Simulation summary

HSEsol gives the (101) surface plane of SrCoZnP (strontium cobalt zinc phosphide) (#129) (3.5 Å thick layer) (remark: doubtful) a work function of 4.02 eV.
DFT (PBEsol) predicts that the (100) surface of Rb2OsCl4Br2 (I4/mmm) (10.7 Å film) has a work function of 5.34 eV.
HSE06 hybrid DFT gives the (101) surface plane of ZrPd2Zn2 intermetallic (#127) (10.6 Å thick layer) a work function of 3.97 eV.
MVS gives the (001) surface plane of Hf2RuAu6 intermetallic (#12) (12.4 Å thick layer) a work function of 4.43 eV.
r²SCAN+SOC predicts that the (110) surface of Sc3AuAl2 (P4/mmm) (7.2 Å film) has a work function of 3.98 eV.
HSE06 hybrid DFT gives the (10-10) surface plane of CaNi2 intermetallic (#194) (13.0 Å thick layer) a work function of 2.79 eV.
r2SCAN meta-GGA predicts that the (100) surface of Ce2Pd2Pb (P4/mbm) (3.9 Å film) has a work function of 3.25 eV.
DFT (PBEsol) predicts that a thin (10-10)-oriented layer of Mn3Cu4Ge2 (manganese copper germanide) (film thickness ~12 Å, plane indexed on the ordered lattice) has a work function of 4.39 eV.
EV93 gives the (10-11) surface plane of Fe3Ga2 intermetallic (#166) (16.7 Å thick layer) a work function of 3.86 eV.
HSE06 hybrid DFT gives the (100) surface plane of Ba3Pd2Ga2 intermetallic (#71) (6.5 Å thick layer) a work function of 2.58 eV.
DFT-LDA predicts that L21 InAu2Y(110) surface (9.7 Å thick layer) has a work function of 4.18 eV.
r2SCAN meta-GGA gives the (010) surface plane of BaSnBi2 intermetallic (#63) (12.3 Å thick layer) a work function of 2.89 eV.
HSE06 hybrid DFT gives the (001) surface of Ti3V2N4 (C2/m) (18.6 Å film) a work function of 3.93 eV.
DFT-LDA predicts that the (0001) surface plane of Pd3S2 (palladium sulfide) (#155) (10.3 Å thick layer) has a work function of 5.61 eV.
r²SCAN+rVV10 gives the (100) surface plane of ScIrGa intermetallic (#62) (12.6 Å thick layer) a work function of 3.22 eV.
BLYP predicts that the (001) surface plane of Ba2Cu4Zn5 intermetallic (#12) (12.4 Å thick layer) has a work function of 1.92 eV.
DFT (PBEsol) gives the (010) surface plane of Ca2ScOsO6 (calcium scandium osmium oxide) (#14) (8.4 Å thick layer) (remark: not the ground state) a work function of 4.50 eV.
DFT-LDA gives the (100) surface plane of ZrTiN (zirconium titanium nitride) (#31) (7.9 Å thick layer) (remark: doubtful) a work function of 2.70 eV.
mBEEF gives the (101) surface of Y3ScAg2 (P4/mmm) (17.0 Å film) a work function of 3.45 eV.
DFT (PBEsol) gives the (110) surface of WMoSi2 (P4mm) (11.2 Å film) a work function of 4.58 eV.
TASK gives the (100) surface plane of CaPdZn2Ge (calcium palladium zinc germanide) (#44) (6.2 Å thick layer) (remark: doubtful: the cell's symmetry or starting geometry may have kept it from a lower structure) a work function of 3.57 eV.
AM05 gives the (100) surface plane of CoNi intermetallic (#62) (8.5 Å thick layer) a work function of 4.71 eV.
optB88-vdW gives the (11-20) surface of Ta2NbCN2 (P3m1) (4.4 Å film) a work function of 3.88 eV.
r2SCAN meta-GGA predicts that the (100) surface plane of Zr2TaGe2 (zirconium tantalum germanide) (#127) (10.4 Å thick layer) has a work function of 3.79 eV.
mBEEF predicts that the (100) surface plane of HfTaAu intermetallic (#129) (6.9 Å thick layer) has a work function of 3.82 eV.
DFT (PBEsol) predicts that a thin (001)-oriented layer of ZnInGa intermetallic (film thickness ~12 Å, plane indexed on the ordered lattice) has a work function of 4.11 eV.
DFT (PBEsol) gives the (001) surface plane of SrPd4Si2 (strontium palladium silicide) (#136) (5.6 Å thick layer) a work function of 3.80 eV.
BEEF-vdW gives the point defect Sb_S (next to 3 Nb) in a sheet of Nb2NiS4Se2 (1/12 substitution) (remark: doubtful) a work function of 5.29 eV.
HISS gives a thin (0001)-oriented layer of MnPt2Ni9 intermetallic (~12 Å thick ({111} of the parent cubic lattice), outermost Ni replaced by Fe) (remark: doubtful) a work function of 4.94 eV.
HSE06 hybrid DFT gives a thin (0001)-oriented layer of Ir2In3 intermetallic (thickness ≈ 11 Å, Cd substituted for the outermost In) a work function of 3.69 eV.
r²SCAN+D3(BJ) gives a two-dimensional structure of Hf2TaSn2Se10 (hafnium tantalum tin selenide) (#12) (layer count 2) (remark: doubtful: the cells may differ in a second way, such as a distortion that only some of them made, so their differences needn't come from the stated change) a work function of 5.53 eV.
r2SCAN meta-GGA predicts that the (001) surface plane of Ni5Ga6 intermetallic (#71) (5.9 Å thick layer) has a work function of 4.74 eV.